Computed values

Task: estimate the DFT-LDA result for anatase TiO₂:B (2 B replacing Ti, 1 O vacancy, 12-formula-unit cell) (minimum-energy configuration among those examined, symmetry P1, at zero applied stress, ideal anatase axes ordered a ≤ b) (remark: the same calculation in PBEsol on the r2SCAN+rVV10 structure missed its lab check).
Answer: optical permittivity along a 5.79, optical permittivity along b 5.70 and optical permittivity along c 5.38

Task: estimate the B2GP-PLYP-D3(BJ)//ωB97X-D3(BJ) result for gaseous Ge(OMe)⁻ (triplet, anion of: methoxogermanium) (remark: the singlet is spin-contaminated, so the true gap is probably about twice this).
Answer: electronic energy of the singlet relative to the triplet 0.21 eV

Task: estimate the HSE06 hybrid DFT result for interstitial hydrogen in amorphous indium gallium zinc oxide (In:Ga:Zn = 2:1:3) (remark: a learned potential made the glass; not checked against measurements).
Answer: standard deviation over sites of the lowest single-hop barrier (charge +1, the proton moves to another O) 0.20 eV

Q: What does HSE06-D3(BJ)//r2SCAN+rVV10 give for MoO2Cl2 adsorbed on a full inhibitor layer of 2,2,6,6-tetramethyl-3,5-heptanedione (enol) (bound by Hthd + OH* → C11H19O2* + H2O; 1.4 per nm²) on amorphous SiO2 with 4.1 OH per nm² (1.45 nm² cell) (remark: not checked against measurements; one patch of a glass that a learned potential made; the reference layer relaxed to a lower form; the slab has a lower form)?
A: The molecular adsorption energy (negative if bound) is -0.71 eV.

Task: estimate the rev-vdW-DF2 result for CNH* → CN* + H* on Co(0001) (remark: this method missed its lab check).
Answer: activation barrier from the adsorbed reactant 0.74 eV

Q: What does HSE06 hybrid DFT give for substitutional Cl on the O site in amorphous In-Zn-O (In:Zn = 1:1) (at an O site originally bonded to Zn at 1.96 Å, In at 2.09 Å, In at 2.14 Å, Zn at 2.22 Å, Fermi level at the conduction band minimum, against ½Cl2 and ½O2) (remark: a learned potential made the glass; not checked against measurements; one site in one model; includes a lasting rearrangement of the glass)?
A: The formation energy (charge -1) is 3.20 eV.

Q: What does ωB97M-V/SMD//B3LYP-D4 with 12 explicit outer waters and a learned potential's vibrations give for the aqueous conversion of [In(C2H3O2)(H2O)5]²⁺ (capped trigonal prismatic, singlet, ligand bound by 2 carboxyl O) to [In(C2H3O2)(H2O)5]²⁺ (octahedral, singlet, ligand bound by 1 carboxyl O) (ligand, in any protonation state: acetate) (remark: not checked against measurements; unsure by about 10 kJ/mol)?
A: The standard Gibbs energy change at 25 °C is 4.0 kJ/mol.

Q: What does r2SCAN on HSE06 geometries give for a N-for-O substitution (NO) in tetragonal GeO₂ (charge +2, spin 1/2, about C1 symmetry, nucleus: N with 1 O at 1.41 Å and 2 Ge at 1.86 to 2.04 Å, part of the defect and with the most spin) (remark: this charge is never the stable one)?
A: The quadrupole coupling eQVzz/h of ¹⁴N is -5.04 MHz and the net spin on the atom (in its Voronoi cell) is 0.764 electrons.